First-principles data

1. AgH4WNSe4 [I-4, no. 82]: rev-vdW-DF2 mean atomic volume 18.2 Å³/atom
2. Pb3Mg2S3Se2 [Imm2, no. 44], -1% biaxial strain in the (001) plane: HSE mean atomic volume 24.0 Å³/atom